Task: estimate the HSE06 result for monoclinic Ba₂TiO₄.
Answer: calculated largest gap near E_F 5.794 eV and calculated energy separation between the highest filled and lowest empty states 5.794 eV

Task: estimate the optB86b-vdW result for Pb₃Sn₃Se₂Te₄ (space group Cm, #8).
Answer: calculated largest gap near E_F 0.305 eV and calculated energy separation between the highest filled and lowest empty states 0.305 eV

Q: What does HSE06 give for a substitutional Pb impurity at the Au site (Pb_Au) in K₃NaAu₂Sb₂ (space group Pm, #6) (substituted fraction x = 1/8)?
A: The calculated largest gap near E_F is 0.405 eV and the calculated energy separation between the highest filled and lowest empty states is 0.000 eV.

Q: What does PBEsol give for a neutral vacant C site (Va_C) (4-fold site) in ZrSiC₂ (space group P3m1, #156) (simulation box of 36 atoms) (remark: doubtful)?
A: The calculated largest gap near E_F is 0.458 eV.

Task: estimate the r²SCAN+D3(BJ) result for a substitutional Se impurity at the I site (Se_I) in BeZnI₄ (space group C2, #5) (substituted fraction x = 1/24).
Answer: calculated largest gap near E_F 2.449 eV and calculated energy separation between the highest filled and lowest empty states 0.952 eV

Task: estimate the GW (G0W0@HSE06) result for triclinic CaGe₂O₅.
Answer: calculated largest gap near E_F 5.773 eV and calculated energy separation between the highest filled and lowest empty states 5.773 eV

Task: estimate the LDA result for a substitutional Ga impurity at the Mo site (Ga_Mo) in layered hexagonal MgMoN₂ (Ga doping level: 5.56%).
Answer: calculated largest gap near E_F 0.630 eV and calculated energy separation between the highest filled and lowest empty states 0.000 eV

Q: What does HSE06 give for a neutral Ga vacancy (site 2 of 2) in Ga3Al5As8 (space group Pmm2) (64-atom cell)?
A: The calculated largest gap near E_F is 1.649 eV and the calculated energy separation between the highest filled and lowest empty states is 0.000 eV.